Calculated properties

GaIn4P5 [Imm2] by HISS -> calculated lowest direct band-gap energy E_dir 1.926 eV; vs experimental value: Ga0.2In0.8P (alloy, F-43m): band gap 1.54 eV (single crystal, 300 K, direct, absorption)
Cu3NbSe3Te [R3m] by DFT (r2SCAN) -> calculated lowest direct band-gap energy E_dir 1.827 eV